Simulation summary

transition-state theory on ωB97M-V//r²SCAN+rVV10 gives the reaction Ge2H6(g) + H* → GeH3* + GeH4(g) (exchange with a surface group; the molecule's Ge atom gives one of its own H atoms to the leaving group, and takes the surface's) at a surface Ge atom on hydrogen-terminated Ge(110) surface (1.36 nm² surface cell) (remark: not checked against measurements) a log10 of the rate of crossing the barrier in s⁻¹ (from the gas at 1 Torr, per free site, 300 °C) of -9.1, a log10 of the rate of crossing the barrier in s⁻¹ (from the gas at 1 Torr, per free site, 400 °C) of -7.2, a log10 of the rate of crossing the barrier in s⁻¹ (from the gas at 1 Torr, per free site, 500 °C) of -5.8, a log10 of the rate constant of crossing the barrier in s⁻¹ (from the adsorbed state, 300 °C) of -1.0, a log10 of the rate constant of crossing the barrier in s⁻¹ (from the adsorbed state, 400 °C) of 1.1 and a log10 of the rate constant of crossing the barrier in s⁻¹ (from the adsorbed state, 500 °C) of 2.7.

hybrid DFT (HSE06) gives the V<sub>Si</sub>–V<sub>N</sub> center in beta-trisilicon tetranitride (N site, CN = 3 (Si), d<sub>avg</sub> = 1.73 Å, M = 1 μB (q = -2), 0 μB (q = -3)) (remark: one charge is never the lowest (negative U); such energies were too low in their lab check) a vertical emission energy if radiative (electron capture at charge -2) of 2.50 eV, a vertical photoionization energy (electron release from charge -3) of 4.07 eV, a vertical emission energy if radiative (hole capture at charge -3) of 1.69 eV and a vertical photoionization energy (hole release from charge -2) of 3.27 eV.

r²SCAN-D4//ωB97X-D3(BJ) predicts that the gas-phase dissociative electron attachment e⁻ + Si(nPr)(OMe) → Si(nPr)⁻ + OCH3 (remark: not checked against measurements) has a thermochemical threshold energy at 0 K of 3.36 eV.

ωB97X-D3(BJ) gives gaseous IrMe(CO) (name: carbonyl(methyl)iridium) a Hirshfeld charge on the Ir atom of 0.11 e, a Hirshfeld charge on the methyl ligand of -0.05 e and a Hirshfeld charge on the carbonyl ligand of -0.06 e.

DFT-PBEsol gives wurtzite Al<sub>0.83</sub>Sc<sub>0.17</sub>N alloyed with In at 16.7% of the cation sites (cell and ions relaxed to zero stress, one Al<sub>32</sub>Sc<sub>8</sub>In<sub>8</sub>N<sub>48</sub> SQS cell, single ferroelectric domain) (remark: not checked against measurements) an elastic constant C11 of 296 GPa, an elastic constant C12 of 134 GPa, an elastic constant C13 of 117 GPa, an elastic constant C33 of 262 GPa and an elastic constant C44 of 84 GPa.

HSE06 (partly with r²SCAN force constants) + T-matrix and Boltzmann transport predicts that the Co<sub>Si</sub> defect in diamond cubic elemental silicon (+1 charge state, excluding phonon scattering by free carriers) (remark: the same calculation in r2SCAN missed its lab check on dopants that give free carriers; from a small supercell, whose images affect the defect strongly) has a threshold defect concentration (lowering the lattice thermal conductivity at 300 K by 10%) of 6.5e+18 cm⁻³ and a threshold defect concentration (lowering the lattice thermal conductivity at 300 K by 50%) of 1.3e+20 cm⁻³.

ωB97X-D3(BJ) predicts that gaseous MoO2(OH)⁺ (singlet, cation of: hydroxodioxomolybdenum) has a Hirshfeld charge on the Mo atom of 1.39 e, a Hirshfeld charge on each lone O on the central Mo of -0.19 e and a Hirshfeld charge on the hydroxo ligand of 0.00 e.

r²SCAN with semicore states predicts that an In atom (bonded to 5 O at 2.07 to 2.19 Å) in amorphous In-Ga-Zn-O (In:Ga:Zn = 5:1:6) (pristine, quenched model 3) (remark: such values missed their lab check, which had only other elements; a learned potential made the glass) has a quadrupole coupling C_Q of ¹¹⁵In of 179 MHz.

PBEsol ΔSCF on HSE06 geometries predicts that an Al atom (bonded to 3 O at 1.81 to 1.85 Å and 1 As at 2.43 Å; 1.1 Å into the amorphous Al2O3 from the interface) in a stack of Al<sub>2</sub>O<sub>3</sub>/As-terminated In<sub>0.5</sub>Ga<sub>0.5</sub>As(001) (remark: atoms' shifts narrowly missed their lab check; one small model of the interface; the alloy is an ordered stand-in; the frozen core made Al's shifts 12% off in test molecules) has a core-level Al 2p binding-energy shift (relative to the mean line inside the amorphous Al2O3) of -1.10 eV, an initial-state part of the Al 2p shift (relative to the mean line inside the amorphous Al2O3) of -0.31 eV and a final-state (screening) part of the Al 2p shift (relative to the mean line inside the amorphous Al2O3) of -0.79 eV.

rev-vdW-DF2 on r²SCAN+rVV10 geometries gives one NH3 molecule in a-Si:H with C_H = 10 at.% (simulation cell: H<sub>12</sub>Si<sub>108</sub>) (guest in the most stable position of one cell, its centre 2.58 Å from the nearest atom of the empty glass, nearest guest–host pair H–H at 1.88 Å) (remark: not checked against measurements; a learned potential made the glass; bonds of the glass change) a solution energy (from the free gas, negative if bound) of -1.15 eV.

ωB97M-V//ωB97X-D3(BJ) predicts that SiH<sub>3</sub>O⁻ loss from SiCl<sub>2</sub>(OSiH<sub>3</sub>)⁻ to form SiCl<sub>2</sub> in the gas phase (remark: not checked against measurements) has a dissociation energy at 0 K of 3.24 eV.

CCSD(T)//PBE0-D3(BJ) predicts that the gas-phase reaction AlEt2Cl + HF → AlEtFCl + C2H6 (remark: not checked against measurements; the reactants first form a complex; the barrier from the reactants' complex may be much higher) has an activation enthalpy at 298 K (one step, from separated reactants) of -16.5 kJ/mol.